[PET-OMat-S (machine-learned potential)] Cd4Cu in I4/mmm: K0 = 52 GPa
[DFT (PBEsol)] Ca2PdN2 in I4/mmm: room-temperature resistivity = 36.3 μΩ cm
[r²SCAN+rVV10] Ge2SeTe in R3m: formation energy per atom = -0.07 eV atom⁻¹
[DFT (PBEsol)] AlP in P42/mnm, +1.5% biaxial strain in the (100) plane: static dielectric constant ε0 = 10.6; vs measured: unstrained AlP (zincblende, F-43m): static permittivity 9.8 (298 K)